DFT results

methylated amorphous SiO2 (a model of SiOCH), with 2.8 Si-CH3 and 1.4 OH per nm², reaction O-H* + SiH3(nBu) → O-SiH2(nBu)* + H2 (SiH3(nBu) = butylsilane), 1.45 nm² cell, gas at 10 Pa
functional: transition-state theory on ωB97M-V//r²SCAN+rVV10
remark: r2SCAN+rVV10 missed its lab check on sticking probabilities; one patch of a glass that a learned potential made; the slab may have a lower form
log10 of the net rate per site in s⁻¹, ignoring competing reactions (150 °C): -13.6
log10 of the net rate per site in s⁻¹, ignoring competing reactions (250 °C): -11.3
log10 of the net rate per site in s⁻¹, ignoring competing reactions (350 °C): -9.8
log10 of the net rate per site in s⁻¹, ignoring competing reactions (450 °C): -8.6